Task: estimate the DFT-r2SCAN result for CeAc4N5 (No. 79).
Answer: mean Bader charge (Ce) 1.82 e, mean Bader charge (Ac) 1.90 e and mean Bader charge (N) -1.88 e

Task: estimate the DFT-r2SCAN result for NbVAl (No. 74).
Answer: mean Bader charge (Nb) 0.37 e, mean Bader charge (V) -0.17 e and mean Bader charge (Al) -0.20 e

Task: estimate the r2SCAN+rVV10 result for Rb3SeF (No. 221).
Answer: mean Bader charge (Rb) 0.81 e, mean Bader charge (Se) -1.54 e and mean Bader charge (F) -0.88 e

Task: estimate the r2SCAN+rVV10 result for Cs6CaCl8 (No. 148).
Answer: mean Bader charge (Cs) 0.85 e, mean Bader charge (Ca) 1.60 e and mean Bader charge (Cl) -0.84 e

Q: What does DFT-r2SCAN give for MgRuZn2 (No. 123)?
A: The mean Bader charge (Mg) is 1.58 e, the mean Bader charge (Ru) is -0.99 e and the mean Bader charge (Zn) is -0.29 e.

Task: estimate the r2SCAN+U result for RbBe2MoF8 (No. 148).
Answer: mean Bader charge (Rb) 0.93 e, mean Bader charge (Be) 1.78 e, mean Bader charge (Mo) 2.23 e and mean Bader charge (F) -0.84 e

Q: What does r2SCAN+rVV10 give for C22H32N2O5 (No. 1)?
A: The mean Bader charge (C) is 0.31 e, the mean Bader charge (H) is 0.06 e, the mean Bader charge (O) is -1.22 e and the mean Bader charge (N) is -1.30 e.

Task: estimate the DFT-r2SCAN result for Zr2Nb4Au3C3 (No. 15).
Answer: mean Bader charge (Zr) 1.80 e, mean Bader charge (Nb) 1.45 e, mean Bader charge (Au) -1.17 e and mean Bader charge (C) -1.97 e

Q: What does DFT-r2SCAN give for Ba4IrAg3 (No. 6)?
A: The mean Bader charge (Ba) is 1.11 e, the mean Bader charge (Ir) is -1.70 e and the mean Bader charge (Ag) is -0.92 e.

Task: estimate the DFT-r2SCAN result for HfPd5In4 (No. 123).
Answer: mean Bader charge (Hf) 1.77 e, mean Bader charge (Pd) -0.79 e and mean Bader charge (In) 0.55 e

Q: What does DFT-r2SCAN give for ScP5 (No. 11)?
A: The mean Bader charge (Sc) is 1.73 e and the mean Bader charge (P) is -0.35 e.

Q: What does DFT-r2SCAN give for Li4RhO4 (No. 2)?
A: The mean Bader charge (Li) is 0.89 e, the mean Bader charge (Rh) is 1.56 e and the mean Bader charge (O) is -1.28 e.

Q: What does DFT-r2SCAN give for β-silver gallium oxide?
A: The mean Bader charge (Ag) is 0.62 e, the mean Bader charge (Ga) is 1.94 e and the mean Bader charge (O) is -1.28 e.

Task: estimate the DFT-r2SCAN result for Ni5Zn2As (No. 139).
Answer: mean Bader charge (Ni) -0.06 e, mean Bader charge (Zn) 0.23 e and mean Bader charge (As) -0.19 e

Q: What does r2SCAN+rVV10 give for Cs3Sn2I9 (No. 164)?
A: The mean Bader charge (Cs) is 0.85 e, the mean Bader charge (Sn) is 1.10 e and the mean Bader charge (I) is -0.53 e.

Task: estimate the DFT-r2SCAN result for TiZn3 (No. 59).
Answer: mean Bader charge (Ti) 1.30 e and mean Bader charge (Zn) -0.43 e

Task: estimate the DFT-r2SCAN result for YAu5 (F-43m).
Answer: mean Bader charge (Y) 1.90 e and mean Bader charge (Au) -0.38 e

Q: What does r2SCAN+rVV10 give for La2AsSe (No. 141)?
A: The mean Bader charge (La) is 1.61 e, the mean Bader charge (As) is -1.79 e and the mean Bader charge (Se) is -1.44 e.

Task: estimate the DFT-r2SCAN result for LaPtSiN (P4/nmm).
Answer: mean Bader charge (La) 1.76 e, mean Bader charge (Pt) -1.33 e, mean Bader charge (Si) 1.66 e and mean Bader charge (N) -2.09 e

Q: What does r2SCAN+rVV10 give for Ba3PtBi3 (C2/m)?
A: The mean Bader charge (Ba) is 1.23 e, the mean Bader charge (Pt) is -1.14 e and the mean Bader charge (Bi) is -0.85 e.

Q: What does r2SCAN+U give for TiV2O6 (No. 8)?
A: The mean Bader charge (Ti) is 2.38 e, the mean Bader charge (V) is 2.20 e and the mean Bader charge (O) is -1.13 e.

Q: What does DFT-r2SCAN give for Ca5Nb4O15 (P-3m1)?
A: The mean Bader charge (Ca) is 1.65 e, the mean Bader charge (Nb) is 2.85 e and the mean Bader charge (O) is -1.31 e.

Q: What does DFT-r2SCAN give for BiBO3 (bismuth orthoborate) (No. 13)?
A: The mean Bader charge (Bi) is 2.07 e, the mean Bader charge (B) is 2.41 e and the mean Bader charge (O) is -1.49 e.

Task: estimate the DFT-r2SCAN result for Ta2Rh2Au (No. 127).
Answer: mean Bader charge (Ta) 1.44 e, mean Bader charge (Rh) -1.11 e and mean Bader charge (Au) -0.66 e

Q: What does DFT-r2SCAN give for Ti2Nb6Mo (No. 2)?
A: The mean Bader charge (Ti) is 0.78 e, the mean Bader charge (Nb) is -0.17 e and the mean Bader charge (Mo) is -0.55 e.

Q: What does r2SCAN+rVV10 give for Rb3La2SmS6 (No. 12)?
A: The mean Bader charge (Rb) is 0.80 e, the mean Bader charge (La) is 1.92 e, the mean Bader charge (Sm) is 1.96 e and the mean Bader charge (S) is -1.37 e.

Task: estimate the DFT-r2SCAN result for NaYbAsS4 (No. 40).
Answer: mean Bader charge (Na) 0.87 e, mean Bader charge (Yb) 1.64 e, mean Bader charge (As) 1.11 e and mean Bader charge (S) -0.91 e

Q: What does r2SCAN+U give for BaVO3 (Cm)?
A: The mean Bader charge (Ba) is 1.62 e, the mean Bader charge (V) is 2.13 e and the mean Bader charge (O) is -1.25 e.

Task: estimate the DFT-r2SCAN result for Y2PtAl6 (No. 164).
Answer: mean Bader charge (Y) 1.51 e, mean Bader charge (Pt) -3.49 e and mean Bader charge (Al) 0.08 e

Q: What does DFT-r2SCAN give for Y4Ni3Zn (No. 25)?
A: The mean Bader charge (Y) is 1.48 e, the mean Bader charge (Ni) is -1.54 e and the mean Bader charge (Zn) is -1.28 e.

Task: estimate the DFT-r2SCAN result for Sr3Au3Sn8 (No. 12).
Answer: mean Bader charge (Sr) 1.38 e, mean Bader charge (Au) -1.00 e and mean Bader charge (Sn) -0.14 e

Task: estimate the r2SCAN+rVV10 result for Rb2Tl2Te2Se (No. 12).
Answer: mean Bader charge (Rb) 0.80 e, mean Bader charge (Tl) 0.42 e, mean Bader charge (Te) -0.79 e and mean Bader charge (Se) -0.87 e